DFT results

## clean monoclinic HfO2(-111) slab, surface Hf atom (bonded to 6 O, and to Cl of the adsorbate; 0.9 Å below the adsorbate-free surface's top heavy atom; one of 2 alike) beside intact adsorbed SiCl4, surface coverage 0.76 nm⁻²
PBEsol ΔSCF on r2SCAN+rVV10 geometries results
remark: its lab check passed, but had no case like this; its calibration, in a metal, may not carry over; at best metastable, as a reacted form is lower; less sure for a transition metal in a compound
core-level Hf 4f7/2 binding energy (from the vacuum level of the adsorbate-free surface, calibrated to one measured line): 21.36 eV